{"formula": "BaPbTi2O6", "sg": "Amm2", "case": "(001) plane strained biaxially by -0.75%", "xc": "PBE", "strain energy [meV per atom]": 1.443, "average in-plane stress (σ_xx + σ_yy)/2 (tensile > 0) [GPa]": -2.400}
{"formula": "In3PAsSb", "sg": "Cm", "case": "+2.4% biaxial strain in (100), no Poisson relaxation", "xc": "PBE", "strain energy [meV per atom]": 11.90, "average in-plane stress (σ_xx + σ_yy)/2 (tensile > 0) [GPa]": 2.398}
{"formula": "tantala", "sg": "Cm", "case": "[100], [010] shear strain component = +3%", "xc": "MACE-MPA-0 (machine-learned potential)", "strain energy [meV per atom]": 0.886, "τ [GPa]": 0.872}
{"formula": "BaSrF4", "sg": "P4/mmm", "case": "(100) plane strained biaxially by -1%", "xc": "PBE", "strain energy [meV per atom]": 1.186, "average in-plane stress (σ_xx + σ_yy)/2 (tensile > 0) [GPa]": -1.039}
{"formula": "SnSi3O8", "sg": "C2/m", "case": "under uniaxial strain of -2% in the [010] direction", "xc": "LDA", "remark": "doubtful: it includes the strain energy of another functional's geometry", "strain energy [meV per atom]": 2.030}
{"formula": "In2WO6", "sg": "P42/mnm", "case": "+1% biaxial strain in the (001) plane", "xc": "PBE", "strain energy [meV per atom]": 2.187, "average in-plane stress (σ_xx + σ_yy)/2 (tensile > 0) [GPa]": 2.709}
{"formula": "GaIn6P7", "sg": "R3m", "case": "(0001) plane strained biaxially by -2.4%", "xc": "GFN1-xTB (tight binding)", "strain energy [meV per atom]": 11.84, "average in-plane stress (σ_xx + σ_yy)/2 (tensile > 0) [GPa]": -3.100}
{"formula": "GeSi3", "sg": "R3m", "case": "(0001) plane strained biaxially by +1.5%", "xc": "GFN1-xTB (tight binding)", "strain energy [meV per atom]": 5.209, "average in-plane stress (σ_xx + σ_yy)/2 (tensile > 0) [GPa]": 2.401}
{"formula": "yttrium sesquicarbide", "sg": "I-43d", "case": "+2.25% biaxial strain in (001), no Poisson relaxation", "xc": "SevenNet-0 (machine-learned potential)", "strain energy [meV per atom]": 11.69, "average in-plane stress (σ_xx + σ_yy)/2 (tensile > 0) [GPa]": 5.692}
{"formula": "MgAg2In", "sg": "Fm-3m", "case": "-4.5% uniaxial strain along [111], other dimensions held", "xc": "PBEsol", "remark": "doubtful", "strain energy [meV per atom]": 22.44}
{"formula": "Zr3TiO8", "sg": "C222", "case": "-2.25% biaxial strain in the (100) plane", "xc": "PBEsol", "strain energy [meV per atom]": 8.003, "average in-plane stress (σ_xx + σ_yy)/2 (tensile > 0) [GPa]": -4.091}
{"formula": "GeSi2O6", "sg": "C2", "case": "under uniaxial strain of +1.2% in the [001] direction", "xc": "MACE-MPA-0 (machine-learned potential)", "strain energy [meV per atom]": 0.566, "uniaxial stress σ (positive in tension) [GPa]": 1.112}